Computed values

Crystal; Space group; Method; Result
C₁₆H₁₄CoN₄O₂S₂; #2; r2SCAN+rVV10; "11 component of the elastic stiffness tensor in Voigt notation 42.5 GPa; 12 component of the elastic stiffness tensor in Voigt notation 13.8 GPa; 13 component of the elastic stiffness tensor in Voigt notation 10.3 GPa; 22 component of the elastic stiffness tensor in Voigt notation 22.9 GPa; 23 component of the elastic stiffness tensor in Voigt notation 11.1 GPa; 33 component of the elastic stiffness tensor in Voigt notation 13.7 GPa"
Fe₄TeSe₃; #38; r2SCAN+rVV10; "linear pressure coefficient of Eg -63.5 meV/GPa; calculated V(dE_g/dV) 1.47 eV; calculated hydrostatic deformation potential of the lowest direct gap (dE/d ln V) 1.31 eV; slope of ln(magnetic moment) vs. ln(volume) 0.19; bulk modulus (K) 23.1 GPa"